Within r²SCAN, Bi5Ir2O12 (C2/m) is found to have a net magnetic moment of 0.00 μB/atom.

TlCu18In9Ga8O36 (P-3m1) was studied in r²SCAN, where its shear modulus equals 45 GPa and its Young's modulus equals 122 GPa.

Within r²SCAN, the (051) surface plane of BaSi3O7 (Ama2) (remark: may be polar) is found to have a surface energy of 1.49 J/m2.

Na3Ge3TaSi2O14 (P321) was studied in r²SCAN, where its volume equals 12.5 Å³/atom.

Al2W3N6 (P6_3/mcm) was studied in r2SCAN, quasi-harmonic to first order, where its thermal expansion along c at 300 K by r2SCAN equals 5.1 10⁻⁶/K.

The (100) surface of V3WRe5Al (I4/mmm) was studied in r²SCAN, where its work function equals 4.94 eV.

The (11-1) surface of Na3La(O2)3 (P1) was studied in r²SCAN (remark: perhaps lowered by a distortion), where its surface energy equals 0.70 J/m2.

MgSiB3 (P-3m1) was studied in r2SCAN+rVV10, where its formation energy equals -0.01 eV/atom.